AlN2Ti (Pmmn) by RPA@r2SCAN → energy per atom referenced to the P3m1 atomic arrangement -131.4 meV/atom
Au2BiSn (P-6m2), P-6m2 order with 100% unlike pairs by r2SCAN+D3(BJ) (remark: doubtful: it includes the strain energy of another functional's geometry) → energy per atom referenced to the P3m1 atomic arrangement 2.961 meV/atom